second transition state in the aqueous cleavage of the Si-N bond of Si(NH2)2-NH in the ring Si(NH2)2NH(SiH2NH)2 (a cluster model of silicon nitride) by water (helped by H3PO4), 3 further explicit waters, etchant at 1 mol/L, associative path; at this point: 2 H transfers by B3LYP-D4/C-PCM -> d(Si–N) for the bond to the leaving group 1.730 Å, magnitude of the imaginary frequency ν‡ 742 cm⁻¹
bare NiAl(110), C atom (bonded to 3 H and C) of intact adsorbed BuSH, coverage 1.08 per nm² by r²SCAN ΔSCF on r²SCAN+rVV10 geometries (remark: its lab check passed, but had no case like this; the hole is probably overscreened in this small cell) -> C 1s binding energy (referenced to the Fermi level, calibrated to one measured line) 284.96 eV
methylated amorphous SiO2 (a model of SiOCH), with 2.8 Si-CH3 and 1.4 OH per nm², reaction O-H* + MoO2Cl2 → O-MoO2Cl* + HCl at a full inhibitor layer of (dimethylamino)trimethylsilane (bound by SiMe3(NMe2) + H* → SiC3H9* + C2H7N; 0.7 per nm²), 1.45 nm² cell by ωB97M-V//r²SCAN+rVV10 (remark: not checked against measurements; one patch of a glass that a learned potential made; the slab may have a lower form) -> transition-state energy referenced to the reactants at infinite separation 0.70 eV, ΔE‡ (from the adsorbed state) 1.19 eV, energy of the adsorbed products relative to the separated reactants 0.00 eV, ΔE, separated reactants → separated products 0.27 eV
gas-phase reaction Hf(CH3O)3Cp + SiH(NH2)3 → HfH(CH3O)2Cp + Si(NH2)3(OCH3), second reactant: a molecular model of a hydride on nitride; surface modeled: silicon nitride by transition-state theory with Eckart tunneling on r²SCAN-D4//ωB97X-D3(BJ) (remark: not checked against measurements; another of the model's groups binds in the highest saddle, which may lie too low; overstated, as the saddle lies below the reactants) -> log₁₀ of the rate coefficient in cm³ molecule⁻¹ s⁻¹ at 100 °C in the high-pressure limit -17.9, log₁₀ of the rate coefficient in cm³ molecule⁻¹ s⁻¹ at 200 °C in the high-pressure limit -17.8, log₁₀ of the rate coefficient in cm³ molecule⁻¹ s⁻¹ at 300 °C in the high-pressure limit -17.7, log₁₀ of the rate coefficient in cm³ molecule⁻¹ s⁻¹ at 400 °C in the high-pressure limit -17.6
a-HfO₂ with an OH site density of 6.7 sites/nm², HfI4 adsorbed on a full inhibitor layer of bis(dimethylamino)dimethylsilane (bound by SiMe2(NMe2)2 + H* → SiC4H12N* + C2H7N; 1.7 per nm²), less one molecule per cell,, 1.19 nm² cell by r²SCAN+rVV10 (remark: not checked against measurements; one patch of a glass that a learned potential made) -> non-dissociative adsorption energy (negative if bound) -1.33 eV
the reaction Ru(acac)2(CO)2* → Ru(acac)2(CO)* + CO* on Ru(0001) precovered with 12.6 Si per nm², 1.59 nm² cell, acac: acetylacetonate by r²SCAN+rVV10//rev-vdW-DF2 (remark: the same calculation in rev-vdW-DF2 missed its lab check on clean surfaces' barriers; the layer has a lower arrangement that the search missed; the search may have missed a lower arrangement of the layer; DFT didn't follow the whole path; it binds differently on the clean surface) -> change in apparent activation energy relative to the clean surface, both measured from the gas phase 3.17 eV
hydroxylated β-Ga2O3(010), with 5.8 terminal OH and 5.8 bridging OH per nm², reaction OH* + CF3COOH → O2CCF3* + H2O (surface group's replacement), 1.37 nm² cell by ωB97M-V//r²SCAN+rVV10 (remark: not checked against measurements; no saddle was found; the barrier from the intact adsorbed state is unknown) -> energetic span of the reaction path, desorption included (largest rise from any state to a later one) 0.76 eV
adsorbed Ca atom on Ca-terminated CaSi(010) (CrB structure), ideal cut, lowest-energy termination by RPBE + transition-state theory with r²SCAN vibrations (remark: the same calculation in r2SCAN missed its lab check on pure metals' adatoms; uses lower magnetic states in which it wasn't relaxed) -> log10[Dd (cm²/s)] across [001] at T = 300 °C -6.8, base-10 logarithm of the surface mass-transport coefficient δD in cm³ s⁻¹ across [001] at 100 °C, stoichiometric material -35.8, base-10 logarithm of the surface mass-transport coefficient δD in cm³ s⁻¹ across [001] at 300 °C, stoichiometric material -26.5, base-10 logarithm of the surface mass-transport coefficient δD in cm³ s⁻¹ across [001] at 400 °C, stoichiometric material -23.9
a free-standing (010) film of 2 cation layers cut from non-polar orthorhombic (Pbcn) ZrO2, indexed on a 5.0 × 5.6 × 5.2 Å cell, bare by HSE06 on r²SCAN+rVV10 geometries (remark: not checked against measurements; the Pbcn crystal isn't quite a minimum; the film left that phase as it relaxed, and what it became depends on the search; the k-mesh can miss a band edge) -> mean ionization potential (IP) of the top and bottom surfaces 8.30 eV, electron affinity averaged over both surfaces 2.96 eV, calculated band gap Eg (counting any surface states) 5.35 eV
Mo2IrB2 (Pnnm), r2SCAN structure, axes c < a < b by LAK -> specific Sharvin conductance, (001) plane 0.473 ×10¹⁵ S/m², specific Sharvin conductance, (100) plane 0.423 ×10¹⁵ S/m², specific Sharvin conductance, (010) plane 0.574 ×10¹⁵ S/m², specific Sharvin conductance, (110) plane 0.513 ×10¹⁵ S/m², specific Sharvin conductance, (101) plane 0.465 ×10¹⁵ S/m², specific Sharvin conductance, (011) plane 0.492 ×10¹⁵ S/m²
interstitial H in amorphous In-Ga oxide (In:Ga = 1:5), Fermi level at the conduction band minimum, against ½H2 by DD-PBE0 (remark: a learned potential made the glass; the activation energy is too high, to judge by measurements) -> sample-to-sample standard deviation of the sum of the lowest formation energy and the long-range migration barrier, charge state +1 0.08 eV
single Ir adatom on a free monolayer of MoS2, with one top S in 16 missing, unreacted with the surface by r²SCAN+rVV10 (remark: this method missed its lab check) -> adsorption energy relative to the isolated gas-phase atom (positive = exothermic) 5.45 eV